With PET-OMat-S (machine-learned potential), we obtain for CsNaLiNiO2 (space group I-4m2) an atomic volume of 16.9 Å3/atom.

Calculations on Sc2RuAu (space group Pm-3m) with GGA-PBEsol yield an atomic volume of 17.2 Å3/atom.